First-principles data

HSE06 hybrid DFT run on CuAu-ordered GaAlAs2 (P-4m2), Cr on Ga's site, an ordered alloy finished: distance from the Cr atom to its nearest neighbour, As (charge -2) = 2.51 Å, displacement of the Cr atom from the lattice site (charge -2) = 0.01 Å